According to HISS, a vanadium atom occupying an aluminum lattice site in 2H-aluminium nitride (net spin 1 μB at charge +1 and 2 μB at charge 0) has a configuration coordinate displacement ΔQ for the +1/0 transition of 0.92 amu^½ Å and a ΔR$_{max}$ between charge states +1 and 0 of 0.10 Å.

According to r²SCAN, a zirconium atom occupying a silicon lattice site complexed with an oxygen-site vacancy in quartz (silicon dioxide) (P3$_2$21, no. 154) (net spin 1 μB at charge +1 and 0 μB at charge 0) (remark: one charge is never the lowest (negative U)) has a configuration coordinate displacement ΔQ for the +1/0 transition of 2.35 amu^½ Å and a ΔR$_{max}$ between charge states +1 and 0 of 0.30 Å.

At the HSE06 level, an osmium atom occupying a titanium lattice site in tetragonal strontium titanium oxide (I4/mcm, no. 140) (net spin 1 μB at charge +3 and 2 μB at charge +2) (remark: depends on the cell's size; may include a distortion of the host itself) shows a configuration coordinate displacement ΔQ for the +3/+2 transition of 1.58 amu^½ Å and a ΔR$_{max}$ between charge states +3 and +2 of 0.07 Å.

According to DD-r²SCAN, Sn on Si's site next to interstitial N in diamond cubic Si (Fd-3m) (net spin 1 μB at charge 0 and 0 μB at charge -1, in a metastable form at charge 0) has a configuration coordinate displacement ΔQ for the 0/-1 transition of 2.44 amu^½ Å and a ΔR$_{max}$ between charge states 0 and -1 of 0.31 Å.

At the DD-r²SCAN level, S on As's site next to interstitial H in zinc-blende GaAs (F-43m) (net spin 0 μB at charge +2 and 1 μB at charge +1, in a metastable form at charge +2) (remark: one charge is never the lowest (negative U); the pair isn't bound at some charges) shows a configuration coordinate displacement ΔQ for the +2/+1 transition of 3.49 amu^½ Å and a ΔR$_{max}$ between charge states +2 and +1 of 0.34 Å.

At the r²SCAN level, a scandium atom occupying a magnesium lattice site in rock-salt magnesia (net spin 0 μB at charge +1 and 1 μB at charge 0) shows a configuration coordinate displacement ΔQ for the +1/0 transition of 1.13 amu^½ Å and a ΔR$_{max}$ between charge states +1 and 0 of 0.11 Å.

According to HSE06, interstitial O near the interface of monoclinic HfO2(001) on amorphous SiO2 (6.3 Å into the monoclinic HfO2 from interface 1, bonded to 3 Hf + 1 O at charge +2, bonded to 3 Hf at charge -2) (remark: one site in one model; this method missed its lab check; includes rebonding) has a configuration coordinate displacement ΔQ for the +2/0 transition of 9.9 amu^½ Å.

At the DD-r²SCAN level, a carbon atom occupying a nitrogen lattice site complexed with a nitrogen-site vacancy in beta-trisilicon tetranitride (on the N site with 3 Si neighbours at a mean 1.73 Å and the N site with 3 Si neighbours at a mean 1.74 Å, net spin 1 μB at charge +1 and 0 μB at charge 0, in a metastable form at charge +1) (remark: one charge is never the lowest (negative U)) shows a configuration coordinate displacement ΔQ for the +1/0 transition of 4.12 amu^½ Å and a ΔR$_{max}$ between charge states +1 and 0 of 0.63 Å.